{"compound": "monoclinic CuInCl4", "space_group": "C2/m, #12", "method": "PBE+D3(BJ)", "formation energy from the elements [eV atom⁻¹]": -0.9}
{"compound": "Zn4BiVO8", "space_group": "C2/m", "method": "PBE+U", "formation energy from the elements [eV atom⁻¹]": -1.8}
{"compound": "orthorhombic YSc2In2N5", "space_group": "Cmmm, #65", "method": "SevenNet-l3i5 (machine-learned potential)", "formation energy from the elements [eV atom⁻¹]": -1.0}
{"compound": "rhombohedral MoVC2", "space_group": "R-3m, #166", "method": "LDA", "formation energy from the elements [eV atom⁻¹]": -0.2}
{"compound": "rhombohedral In5Al3P8", "space_group": "R3m, #160", "system": "R3m chemical order, 12% hetero-pairs", "method": "GGA-PBEsol", "formation energy from the elements [eV atom⁻¹]": -0.3}
{"compound": "rhombohedral CuMnS2", "space_group": "R-3m, #166", "method": "GGA-PBE", "remark": "not the ground state", "formation energy from the elements [eV atom⁻¹]": -0.4}
{"compound": "cubic Sn3As4", "space_group": "Fd-3m, #227", "method": "PBE+D3(BJ)", "remark": "doubtful: it includes the strain energy of another functional's geometry", "formation energy from the elements [eV atom⁻¹]": 0.1}
{"compound": "monoclinic Hf3Nb3C2N4", "space_group": "Cm, #8", "method": "PET-OMat-S (machine-learned potential)", "formation energy from the elements [eV atom⁻¹]": -1.2}
{"compound": "hexagonal Nb2TiC", "space_group": "P6_3/mmc, #194", "method": "GGA-PBE", "formation energy from the elements [eV atom⁻¹]": -0.3}
{"compound": "orthorhombic Hf2Si2CGe3", "space_group": "Amm2, #38", "method": "GGA-PBEsol", "formation energy from the elements [eV atom⁻¹]": 0.2}
{"compound": "K2Sb2Ni2O7", "space_group": "P-3m1", "method": "PBE+U", "formation energy from the elements [eV atom⁻¹]": -1.5}
{"compound": "orthorhombic TaNbSb2", "space_group": "Imm2, #44", "method": "PW91", "formation energy from the elements [eV atom⁻¹]": 0.0}
{"compound": "rhombohedral Sn2CGe", "space_group": "R3m, #160", "method": "PET-MAD-S 1.6 (machine-learned potential)", "formation energy from the elements [eV atom⁻¹]": 0.6}
{"compound": "Nb3IrSi4", "space_group": "Pm", "method": "PET-OMat-S (machine-learned potential)", "formation energy from the elements [eV atom⁻¹]": -0.4}
{"compound": "trigonal Al2GaSb2As", "space_group": "P3m1, #156", "method": "PBE+D3(BJ)", "formation energy from the elements [eV atom⁻¹]": -0.2}
{"compound": "hexagonal DyGd2Co7C2", "space_group": "P6_3/mmc, #194", "method": "PBE+U", "formation energy from the elements [eV atom⁻¹]": -0.2}
{"compound": "orthorhombic Na2CoAlF7", "space_group": "Imma, #74", "method": "PBE+U", "formation energy from the elements [eV atom⁻¹]": -3.2}
{"compound": "trigonal In2PSb", "space_group": "P3m1, #156", "method": "revTPSS", "formation energy from the elements [eV atom⁻¹]": 0.0}
{"compound": "Ga7N3As3Bi", "space_group": "R3m", "method": "GGA-PBE", "formation energy from the elements [eV atom⁻¹]": 0.0}
{"compound": "rhombohedral HgMn4V3O12", "space_group": "R-3, #148", "method": "PBE+U", "formation energy from the elements [eV atom⁻¹]": -2.0}
{"compound": "tetragonal CdZnO2", "space_group": "P-4m2, #115", "method": "r²SCAN+rVV10", "formation energy from the elements [eV atom⁻¹]": -1.4}
{"compound": "monoclinic Sc5AlN6", "space_group": "C2/m, #12", "method": "PET-OMAD-S (machine-learned potential)", "formation energy from the elements [eV atom⁻¹]": -1.9}
{"compound": "tetragonal NaCuRe2O8", "space_group": "I-4, #82", "method": "r²SCAN", "formation energy from the elements [eV atom⁻¹]": -1.6}
{"compound": "monoclinic Zr3TiO6S2", "space_group": "Pm, #6", "method": "r²SCAN", "formation energy from the elements [eV atom⁻¹]": -3.1}